Simulation summary

[PET-OMat-S (machine-learned potential)] orthorhombic Sr-Mg-Ag compound SrMg2Ag in Cmcm, orthorhombic: frequency of the lowest Γ-point optical mode (negative values denote imaginary frequencies) = 52.46 cm^-1
[r²SCAN] potarite (PdHg) in P4/mmm, tetragonal, +1.5% shear strain between [100] and [001] (remark: without LO-TO splitting): highest phonon wavenumber at q = 0 (without LO–TO splitting) = 156 cm^-1